Computed values

We ran rev-vdW-DF2 on H elimination from Mo((CH₃)₃CN)2(N(CH₃)₂)2* to Mo((CH₃)₃CN)2(CH₃NCH₂)(N(CH₃)₂)* + H* on the Mo(321) slab precovered by 9.0 NH species per nm² (simulation cell of 1.67 nm² in the surface plane) (remark: this method missed its lab check on clean surfaces' barriers; the layer rearranges into a higher form than its reference, and a lower one may exist; the search may have missed a lower arrangement of the layer; any barrier to entering the layer is left out) and found that its energy of the transition state relative to the gas-phase reactant is -1.35 eV.

We ran r2SCAN+rVV10 on La/V co-substituted ZrO₂ (monoclinic, P21/c) with cation fractions of 3.12% and 3.12%, respectively (0 GPa, Zr₃₀LaVO₆₄ quasirandom supercell, single configuration) and found that its mean Bader charge of La is 2.14 e, its mean Bader charge of Zr is 2.68 e, its mean Bader charge of V is 2.36 e and its mean Bader charge of O is -1.33 e.

We ran r2SCAN on HSE06 geometries on N on B's site in h-BN (P63/mmc) (at the measured lattice, charge +1, spin 1/2, about D3h symmetry) and found that its net spin on all the B atoms is 0.10 electrons and its net spin on all the N atoms is 0.90 electrons.

We ran PBEsol at r2SCAN's lattice on a nitrogen interstitial in wurtzite aluminium nitride (charge +3, Cs symmetry, local vibrational mode: the only one, mainly a stretch of N-N) and found that its harmonic wavenumber is 2016 cm-1.

We ran HSE06 ΔSCF on r2SCAN geometries on Ge on La's site next to a vacancy of La in hexagonal La2O3 (P-3m1) (charge -2, atom: Ge with 4 O at 1.76 to 1.80 Å, part of the defect) (remark: such values missed their lab check) and found that its core-level Ge 2p binding-energy shift (relative to Ge on La's site at charge +1) is -0.52 eV.

We ran HSE06 on a chromium-for-hafnium substitution in ordered Hf₀.₅Zr₀.₅O₂ (Pc, no. 7) (polar orthorhombic phase, Hf and Zr in alternate (001) planes, charge 0, spin 1, about C1 symmetry, nucleus: Cr with 6 O at 1.79 to 2.15 Å, part of the defect and with the most spin) (remark: transition-metal guests' couplings missed their lab check; the orbital term is left out, and may be large) and found that its isotropic ⁵³Cr hyperfine coupling a is 28.7 MHz and its axial ⁵³Cr hyperfine coupling b (A∥ = a + 2b) is -11.5 MHz.

We ran ωB97M-V//r2SCAN+rVV10 on the reaction La(C2H5)2* + Cl* + C2H6(g) → La(C2H5)3* + HCl(g) at a top La atom (originally bonded to 8 Cl) on (10-10) surface of LaCl₃ (lateral cell area of 1.96 nm²) (remark: not checked against measurements) and found that its reaction energy of the ligand's uptake is 3.42 eV.

We ran LAK on r2SCAN geometries on BP (F-43m) at 3.12% Te occupancy of the P site (1.3×10²¹ Te atoms per cm³) (neutral dopants arranged periodically, fixed undoped r2SCAN cell, without spin-orbit interaction) (remark: the same calculation in HSE06 missed its lab check) and found that its computed change in the band gap on doping (between the host-like band edges) is -0.062 eV.

We ran r2SCAN+rVV10 on a gain peak (mostly the O-H stretch of weakly hydrogen-bonded OH bonded to Si) in the infrared difference spectrum (after less before, reacting groups only, field normal to the surface, 20 cm-1 line width) of the step O-H* + SiMe3(NMe2) → O-SiMe3* + HNMe2 on α-cristobalite SiO2(101) with 4.9 single silanols per nm² (1.6 nm² cell) (remark: such values missed their lab check in r2SCAN+rVV10; the product may have lower forms) and found that its harmonic wavenumber is 3772 cm-1.

We ran harmonic transition-state theory on RPBE//rev-vdW-DF2 on RuH(PF₃)₄(a) → Ru(PF₃)₄(a) + H(a) on the Ru(0001) facet (remark: a bond is so stretched that an adsorbate may be little more than its pieces) and found that its log10 of the forward rate constant in s⁻¹ (200 °C) is 11.5, its log10 of the forward rate constant in s⁻¹ (300 °C) is 11.8 and its log10 of the forward rate constant in s⁻¹ (400 °C) is 12.0.

When AlAs (space group F-43m) doped with 3.4×10²⁰ cm⁻³ Mg occupying 1.56% of the Al sublattice (neutral dopants arranged periodically, fixed undoped r2SCAN cell, without spin-orbit interaction) is calculated with TASK on r2SCAN geometries (remark: not checked against measurements), the dopant scattering potential for holes (rms matrix element times cell volume, between states 0.48 Å⁻¹ apart and 0.13 eV from the band edge) is 39 eV Å³.

When silicon dangling bond with two N neighbors and one O neighbor, near the interface between Si(001) and Si₄O₅N₂ (1.9 Å into the amorphous Si4O5N2 from interface 1, total charge 0, reaction: Si-Cl + H2O → Si-OH + HCl) is calculated with HSE06 (remark: one path at one site in one model; more than one step, with one saddle converged; not checked against measurements), the energy of the transition state relative to the neutral passivated site alone and H2O in the gas is 1.62 eV.

When the reaction Al(N(CH3)2)2* → Al(N(CH3)2)* + N(CH3)2* on Al-terminated θ-CuAl2(001) precovered with 13.7 O per nm² (simulation cell of 1.46 nm² in the surface plane) is calculated with optB88-vdW//rev-vdW-DF2 (remark: the same calculation in rev-vdW-DF2 missed its lab check on clean surfaces' barriers; the surface itself rearranges; the layer rearranges into a lower form than its reference; the layer has a lower arrangement that the search missed; the saddle has no imaginary mode on a rigid slab; counts from the reactant's rearranged layer; may include a further rebuilding of the surface), the activation barrier from the adsorbed reactant is 0.17 eV.

When an O atom (bonded to 2 Ga and 1 Zn; 3.92 Å from the defect) at interstitial H (charge -1; as a hydroxyl; nearest metals Zn at 2.4 Å, Zn at 2.5 Å, Zn at 2.6 Å, Zn at 2.6 Å and Ga at 3.2 Å) in amorphous gallium zinc oxide with an atomic Ga:Zn ratio of 1:2 is calculated with LAK on r2SCAN geometries (remark: such values missed their lab check; a learned potential made the glass; metals trap two of the electrons, and in HSE06 such forms are almost never as stable as charge +1; includes a lasting rearrangement of the glass), the quadrupole coupling C_Q of ¹⁷O is 5.25 MHz.

When the etch step (*Si)2(*SiH)Si• + CH2F2(g) → (*Si)2(*SiH)SiF + CH2F(g) (the dangling bond taking F from CH2F2) on Si(100)-(2×1):H with one H per dimer atom (periodic slab with a lateral area of 1.18 nm²) is calculated with RPBE//r2SCAN+rVV10 (remark: r2SCAN+rVV10 missed its lab check on barriers; semilocal DFT tends to lower or remove radicals' barriers), the activation barrier (from the adsorbed state) is 0.89 eV, the transition-state energy (relative to the separated reactants) is 1.02 eV, the reverse barrier (from the adsorbed products) is 1.36 eV and the overall barrier (largest rise from any state to a later one, desorption included) is 1.02 eV.

We ran optB88-vdW//rev-vdW-DF2 on dissociation of adsorbed TiBr₄ into TiBr₃* and Br* on Al-terminated Al₃Ti(110) bearing 3.6 CH₃CH(CH₂)CH₃ per nm² (simulation cell of 1.4 nm² in the surface plane) (remark: the same calculation in rev-vdW-DF2 missed its lab check on clean surfaces' barriers; the layer rearranges into a higher form than its reference, and a lower one may exist; it binds differently on the clean surface; the clean surface's value is doubtful) and found that its energy of the transition state less that on the clean surface, both relative to the gas is 2.41 eV.